Simulation summary

Compound	Symmetry	Case	Functional	Remark	Result
4H-SiC	-	O-vacancy pair (O_C–V_Si), 4H polytype, charge 0, spin 1, on the hexagonal site of C and the quasi-cubic site of Si, about Cs symmetry, nucleus: C with 4 Si at 1.88 to 1.90 Å, 2.95 Å from the atom with the most spin, mean of 2 alike	r2SCAN on HSE06 geometries	in a test radical the isotropic part was over 25% off the all-electron value	isotropic HFCC for ¹³C 8.27 MHz; b(¹³C) (where A∥ = a + 2b) 1.90 MHz
C	Fd-3m	F on C's site, charge 0, spin 3/2, about C3v symmetry, nucleus: C with 4 C at 1.53 to 1.55 Å, 2.32 Å from the atom with the most spin, mean of 6 alike	DD-PBE0 on HSE06 geometries	a state with opposed spins is lower; not HSE06's ground state	isotropic HFCC for ¹³C 12.8 MHz; b(¹³C) (where A∥ = a + 2b) 1.49 MHz; ∫(ρ↑ − ρ↓) dV over the atom's Voronoi cell 0.036 electrons